crystal; symmetry; case; theory; remark; result
a-HfO2 with a surface OH coverage of 6.7 per nm²; -; "reaction O-H* + MoO2Cl2 → O-MoO2Cl* + HCl at a full inhibitor layer of 3-hexyne (bound by hexyne + H* → C6H11*; 2.5 per nm²), 1.19 nm² of surface per supercell"; r²SCAN+rVV10; "an unconfirmed saddle; one patch of a glass that a learned potential made"; "Bader charge on the reacting O atom in the transition state -1.12 e; Bader charge on the reacting H atom in the transition state 0.51 e; Bader charge on the reacting Mo atom in the transition state 2.60 e; Bader charge on the reacting Cl atom in the transition state -0.57 e"
cubic Ir; Fm-3m, cubic; isolated 0.77 nm thick (100) slab, 4 layers of atoms, upper face decorated with ordered nitrogen adatoms at an areal density of 6.7 nm⁻²; RPBE on rescaled r²SCAN geometries; -; Fermi-level DOS normalized per conductor atom 1.05 states/(eV atom)
SiCl4 adsorbed on Si(111), with one H on each top Si atom; -; coverage 0.87 per nm², intact; RPA+rSE@PBEsol//r²SCAN+rVV10; not checked against measurements; electronic adsorption energy ΔE_ads, exothermic negative -0.27 eV
bare NiAl(110); -; Si atom (bonded to H and Cl, and to 2 Ni of the surface) of intact adsorbed SiH3Cl, coverage 1.08 per nm²; r²SCAN ΔSCF on r²SCAN+rVV10 geometries; "not checked against measurements; partly dissociated, with a bond stretched by over 18%; at best metastable, as a reacted form is lower"; "Si 2p3/2 binding energy plus the adsorbate-free surface's work function, minus the 2p3/2 binding energy of Si bonded to 3 H and Cl in gaseous SiH3Cl -2.45 eV; initial-state part of the Si 2p3/2 shift (relative to Si bonded to 3 H and Cl in gaseous SiH3Cl, after adding the adsorbate-free surface's work function) 0.94 eV; final-state (screening) part of the Si 2p3/2 shift (relative to Si bonded to 3 H and Cl in gaseous SiH3Cl, after adding the adsorbate-free surface's work function) -3.39 eV"
CNH(ads) on Si-terminated MoSi2(112), tetragonal phase; -; -; rev-vdW-DF2; -; "closest C(ads)–Si(surf) contact 1.86 angstrom; closest C(ads)–Mo(surf) contact 2.22 angstrom; closest N(ads)–Si(surf) contact 1.90 angstrom; closest N(ads)–Mo(surf) contact 2.25 angstrom; internal C-N bond length of the adsorbate 1.43 angstrom; internal N-H bond length of the adsorbate 1.03 angstrom"
sapphire (Al2O3); -; V_O-C_Al associate, charge 0, spin 1/2, about C1 symmetry, nucleus: Al with 6 O at 1.82 to 2.01 Å, 2.9 Å from the atom with the most spin; HSE06; this charge is never the stable one; "²⁷Al quadrupolar coupling constant 3.10 MHz; EFG asymmetry parameter η 0.43; spin density integrated over the atom's Voronoi cell 0.006 electrons; s-orbital spin population in the atom's PAW sphere 0.002 electrons; p-projected spin magnetization within the atom's PAW sphere 0.003 electrons; atomic d spin population ρd (PAW sphere) 0.001 electrons"
BPSG with an atomic ratio B:P:Si = 3:2:14 (modeled as Si28B6P4O75); -; reaction B-O + HF → B-F + H-O of one molecule with one B-O bond, single site chosen for a low-energy product: bond length 1.35 Å, B under attack bound to 3 O, departing O bound to 1 B and 1 Si with a bond angle of 134°; transition-state theory on r²SCAN+rVV10; "not checked against measurements; the glass is a bond-switching model; may be several orders of magnitude too high; the attacked bond doesn't fully break; no tunnelling or back reaction"; "decadic logarithm of the rate coefficient in s⁻¹ for a molecule in the site neighbouring the bond at 25 °C -5.7; base-10 logarithm of the per-bond reaction rate in s⁻¹ under equilibrium with the gas phase (p = 1 bar, T = 25 °C) -5.8"
trigonally bonded (sp²) a-BN; -; reaction B-N + NH3 → B-NH2 + H-N of one molecule with one B-N bond, reactant state with the molecule at one representative scissile bond (1.5 Å), target B centre bound to 3 N, leaving-group N bound to 3 B at 114° and 115° to the scissile bond; r²SCAN+rVV10; "the glass is a bond-switching model; other bonds change too"; "d(B–N) between the attacked and leaving atoms 1.50 angstrom; B–N distance (attacked atom to the molecule's N) 4.32 angstrom; internuclear distance r from the transferred H to the N of the attacking molecule 1.02 angstrom; separation between the departing nitrogen and the hydrogen being transferred 4.34 angstrom"
Ir in place of one Sc atom 2.6 Å below the Al/Sc-terminated Al3Sc(111) surface; -; -; RPBE on rescaled rev-vdW-DF2 geometries; the same calculation in rev-vdW-DF2 missed its lab check on pure metals; "substitution energy of Ir for Sc relative to bulk Ir and bulk Sc 0.57 eV; energy of segregation from the corresponding site 4.9 Å deep to this site (negative if favorable) -0.61 eV"
isolated neutral Ne–Ir atom pair; -; lowest potential curve found, separated-atom asymptote set to zero; scalar-relativistic LDA; not checked against measurements; "interaction energy at a separation of 0.25 Å 7356.8 eV; interaction energy at a separation of 0.3 Å 4704.8 eV; interaction energy at a separation of 0.35 Å 3138.9 eV; interaction energy at a separation of 0.4 Å 2180.6 eV; interaction energy at a separation of 0.45 Å 1559.2 eV; interaction energy at a separation of 0.5 Å 1132.5 eV"
decomposition of surface-bound CH2CH to surface-bound C2H2 and hydrogen adatom on Mo(111); -; -; harmonic transition-state theory on optB88-vdW//rev-vdW-DF2; the same calculation in rev-vdW-DF2 missed its lab check on barriers; "log10 of the forward rate coefficient in s⁻¹ at 200 °C 10.2; log10 of the forward rate coefficient in s⁻¹ at 300 °C 10.6; log10 of the forward rate coefficient in s⁻¹ at 400 °C 11.0; log10 kb (s⁻¹ per site, unit coverages) at 300 °C 3.6"
the aqueous cleavage of the Si-O bond of Si(CH=CH2)(OH)2-OSiH3 (a cluster model of a low-k film or a silane's monolayer) by HF2⁻; -; 3 further explicit waters, etchant at 1 mol/L, associative path; PBE0-D3(BJ)/SMD//B3LYP-D4; "this method missed its lab check; the change with temperature is unreliable"; decadic logarithm of the Eyring–Polanyi rate per bond in s⁻¹ at 80 °C with etchant at 1 mol dm⁻³ 3.3
WC; P-6m2; randomly placed B atoms on C sites, 11.8 per 100 lattice sites, or 24% of the C sites, atoms at rest, averaged over directions; PBEsol + Kubo-Greenwood; "not checked against measurements; the extrapolation to zero broadening is over 20% unsure"; "ρ0 29.9 μΩ cm; residual resistivity per unit defect concentration 2.5 μΩ cm per % of sites"
amorphous In-Ga oxide (In:Ga = 1:1); -; "In atom (bonded to 6 O; 3.99 Å from the defect) at an O vacancy holding two H (charge +2; as one H on metal and a hydroxyl; the missing O was bonded to 2 In and 1 Ga; nearest metals Ga at 1.9 Å, In at 2.3 Å, In at 2.3 Å, Ga at 3.6 Å and In at 3.7 Å)"; LAK on r²SCAN geometries; "such values missed their lab check, which had only other elements; a learned potential made the glass; the sign means little, as η is near 1"; quadrupole coupling constant C_Q of ¹¹⁵In 172 MHz
amorphous SiO2 with 4.1 OH per nm²; -; "reaction [C2H3O2]* + WF6 → F* + [C2H3O2]WF5 at a full inhibitor layer of acetic acid (bound by AcOH + OH* → C2H3O2* + H2O; 3.4 per nm²), 1.45 nm² cell, gas at 10 Pa"; transition-state theory on ωB97M-V//r²SCAN+rVV10; "not checked against measurements; one patch of a glass that a learned potential made; the slab has a lower form; with estimated vibrations"; "Arrhenius activation energy for desorption of the gaseous product at 400 °C 1.07 eV; log10 of the rate coefficient for desorption of the gaseous product in s⁻¹ at 400 °C 12.0"
monoclinic ZrO2; P21/c; Ga on Zr's site, charge -1; PBEsol; -; "Ga self-force constant along the softest principal axis 9.0 eV/Å²; on-site force constant of Ga along the intermediate principal axis 10.6 eV/Å²; on-site spring constant k_max of gallium in the direction of greatest stiffness 14.1 eV/Å²"
orthorhombic La2Ir3Ge5; Ibam, orthorhombic; structure optimized with r2SCAN, axes chosen so that b > a > c; r2SCAN; -; mean Fermi velocity vF 3.93 ×10⁵ m/s
Ta(NtBu)(NEt2)3 adsorbed on hydroxylated bixbyite Y2O3(111), with 3.1 bridging OH per nm²; -; adsorbed as the whole molecule, 0.52 per square nanometre; HSE06-D3//r²SCAN+rVV10; not checked against measurements; electronic adsorption energy ΔE_ads, exothermic negative -1.83 eV
freestanding anatase-phase (I41/amd) TiO2 nanosheet with (112) faces and 6 cation layers; -; per face and per 29 Å² cell: 1 O exchanged, each for 2 Cl; one-shot HSE06 on r²SCAN+rVV10 orbitals and geometries; "not checked against measurements; the k-mesh can miss a band edge"; VBM depth below the mean vacuum level of the two faces 8.62 eV
amorphous oxide of In and Zn in the atomic ratio 1:1; -; "In atom (neighbours O at 2.04, 2.05, 2.06 and 2.20 Å; nearest metal In at 3.05 Å; 2.26 Å from the defect) at an O vacancy (charge +1; the missing O was bonded to 4 In; nearest metals In at 2.1 Å, In at 2.3 Å, In at 2.4 Å, In at 2.4 Å and Zn at 3.3 Å)"; r2SCAN; "not checked against measurements; a learned potential made the glass; it may ionize in a larger cell; this method's Ga and In couplings were 30 to 70% too small in two measured radicals; the isotropic part lacks core polarization; this form is never the stable one in HSE06"; "Fermi contact term for ¹¹⁵In 563 MHz; A_min(¹¹⁵In) (hyperfine principal value of smallest magnitude) 541 MHz; principal hyperfine parameter Aii of ¹¹⁵In (second largest in magnitude) 543 MHz; ¹¹⁵In A-tensor principal value (largest by absolute value) 605 MHz"
decomposition of surface-bound HCOO to surface-bound HCO and oxygen adatom on Co(0001); -; -; optB88-vdW//rev-vdW-DF2; not checked against measurements; energy of reaction with all species adsorbed separately 0.22 eV
amorphous InGaZnO4; -; "Zn atom (bonded to 4 O; 3.89 Å from the defect) at an O vacancy holding one H (charge -1; as H on metal; the missing O was bonded to 1 Ga and 3 Zn; nearest metals Zn at 1.8 Å, Zn at 1.9 Å, Zn at 2.0 Å, Ga at 3.0 Å and In at 3.3 Å)"; LAK on r²SCAN geometries; "such values missed their lab check; a learned potential made the glass; it may ionize in a larger cell; metals trap two of the electrons, and in HSE06 such forms are almost never as stable as charge +1; the sign means little, as η is near 1"; ⁶⁷Zn C_Q 12.0 MHz
ZrTi2O; Cmmm; r2SCAN structure, axes c < a < b; HSE06; -; mean Fermi velocity vF 4.85 ×10⁵ m/s
Al0.83Sc0.17N (wurtzite), La content 16.7% of cation sites; -; cell and ions relaxed to zero stress, single Al32Sc8La8N48 SQS cell; r2SCAN; the same calculation in r2SCAN+rVV10 missed its lab check; "ordinary component of the high-frequency dielectric tensor, E ⊥ c 5.52; ε∞,∥ 5.59"